When Ge2TeSe3 in Cmm2 is calculated with HSE, the calculated band gap is 0.13 eV.

When CsPd₂Te₃ (cesium palladium telluride) in R3̄m, no. 166 is calculated with r²SCAN, the ρ is 5.97 g cm⁻³, the energy above the convex hull of competing phases is -1 meV atom⁻¹ and the cohesive energy per atom is 3.28 eV per atom.

We ran r²SCAN on the (10-17) surface of ScGe4Te2 in R-3m and found that its E_surf is 0.45 J/m².

When MgHf₂₃C₁₂N₁₂ in Pm, no. 6 is calculated with r²SCAN, the calculated band gap is 0.00 eV.

When intermetallic TaW₂ in I4/mmm, no. 139 is calculated with GGA-PBEsol, the magnetization M is 0.00 μ_B/atom.

When Ir₃O₇ (iridium oxide) in P1̄, no. 2 is calculated with r²SCAN, the mean atomic volume is 10.9 Å3/atom.

When a (201̄)-oriented surface of SnSe₂ (tin selenide) in C2/m, no. 12 is calculated with r²SCAN+rVV10, the ionisation energy is 5.72 eV.

We ran HSE on BeWO₄ (beryllium tungsten oxide) in P6₄22, no. 181 and found that its formation energy per atom is -2.36 eV per atom.

We ran r²SCAN on ScV₇O₁₉ (scandium vanadium oxide) in P6₃mc, no. 186 and found that its ion-clamped dielectric constant (r²SCAN) is 3.29.

We ran RPBE on a (0001)-oriented surface of Hg₂Nb₈N₇ (mercury niobium nitride) in P3̄m1, no. 164 (slab: large) and found that its ΔE_O (RPBE) is 2.30 eV.

When a (110)-oriented surface of intermetallic Co₂GaAl in Fm3̄m, no. 225 (slab: large) is calculated with r²SCAN, the hydrogen adsorption energy calculated with the r²SCAN functional is -0.66 eV, the r2SCAN-calculated adsorption energy E_ads for CH₃ is 0.47 eV and the r2SCAN adsorption energy of H relative to that of CH₃ is -1.13 eV.

We ran r²SCAN+U on Hf₃WMo(PO₄)₆ in R3, no. 146 and found that its mean atomic volume is 13.9 Å3/atom.

We ran r²SCAN+rVV10 on Ge₄TeSe₃ in Pmn2₁, no. 31 and found that its formation energy per atom is -0.13 eV per atom.

We ran HSE on ZnSc(PO₄)F₂ in Pna2₁, no. 33 and found that its formation energy per atom is -2.85 eV per atom.

We ran r²SCAN+rVV10 on 3R-ZnIn₂S₄ and found that its calculated band gap is 0.56 eV. Experimentally, it has a band gap of 2.86 eV (300 K, direct, allowed, optical).

We ran r²SCAN on RbAsN₂ in I4̄2d, no. 122 and found that its ρ is 5.06 g cm⁻³ and its cohesive energy per atom is 3.24 eV per atom.

We ran the study of doping limits (r²SCAN+rVV10, against HSE06's band edges) on Mg2GeSe4 in I-4 and found that its p-type pinning energy relative to the VBM is 0.68 eV, its CBM energy minus n-type Fermi-level pinning energy is 0.33 eV and its min(n-type doping limit below CBM, p-type doping limit above VBM) is 0.33 eV.

When intermetallic UPt₆Ga in P4/mmm, no. 123 is calculated with r²SCAN, the ρ is 18.67 g cm⁻³, the energy above the convex hull of competing phases is 44 meV atom⁻¹, the cohesive energy per atom is 5.93 eV per atom and the N(EF) is 0.53 per eV per atom.

We ran r²SCAN+rVV10 on Sc14Sn3N13 in R-3m and found that its G is 120 GPa and its modulus of elasticity is 289 GPa.

When In₇Re(BO₃)₈ in P1̄, no. 2 is calculated with r²SCAN, the mean atomic volume is 10.4 Å3/atom.

We ran r²SCAN on PrAlO₃ (praseodymium aluminum oxide) in I4/mcm, no. 140 (remark: 4f moments left out) and found that its magnetization M is 0.00 μ_B/atom.

We ran r²SCAN on YIn(CN₂)₂ in Pbcn, no. 60 and found that its formation energy per atom is -0.57 eV per atom.

When Sc₂VO₅ (scandium vanadium oxide) in Cmc2₁, no. 36 is calculated with r²SCAN+rVV10 (remark: the magnetic order is undecided), the largest atomic magnetic moment is 0.75 Bohr magnetons, the volume magnetization μ0M is 0.12 T and the ferromagnetic stabilization energy relative to the lowest competing magnetic order is 1 meV per magnetic atom.

We ran RPBE on a (110)-oriented surface of zinc blende AlP and found that its ΔE_H (RPBE) is 0.70 eV.

We ran r²SCAN on the (100) surface of V3Ni in Pm-3n and found that its E_surf is 2.88 J/m².

When wurtzite BeO in P6₃mc, no. 186 is calculated with r²SCAN+U, the magnetization M is 0.00 μ_B/atom.

When a (100)-oriented surface of LiHg₃₂Be₆MoSe₄₀ in P4̄, no. 81 is calculated with r²SCAN+rVV10, the E_surf is 0.42 J/m².

We ran the study of doping limits (r²SCAN, against HSE06's band edges) on Cu₂SiTe₂Se in Cmc2₁, no. 36 and found that its CBM energy minus n-type Fermi-level pinning energy is 0.47 eV, its p-type pinning energy relative to the VBM is -0.53 eV and its min(n-type doping limit below CBM, p-type doping limit above VBM) is -0.53 eV.

When LaAl₃SiC₄ in C2/m, no. 12 is calculated with revTPSS, the mean atomic volume is 12.3 Å3/atom.

We ran r²SCAN on a (102)-oriented surface of CuAlSn₂As₄ (copper aluminum tin arsenide) in I4̄2m, no. 121 and found that its E_surf is 0.72 J/m².

We ran r²SCAN+rVV10 on AcB₃O₆ in R3̄c, no. 167 and found that its formation energy per atom is -2.95 eV per atom.

When Hf₃TiO₆ (hafnium titanium oxide) in Cmm2, no. 35 is calculated with r²SCAN, the magnetization M is 0.00 μ_B/atom.